DFT results

Q: What does r2SCAN meta-GGA give for orthorhombic Ca2O3SSr2 in Imm2, #44 (remark: doubtful: the cell and its end members may not have kept one structure)?
A: The energy of mixing from SrCaO2 and SrCaS2 in the I41/amd structure is 175.5 meV/atom.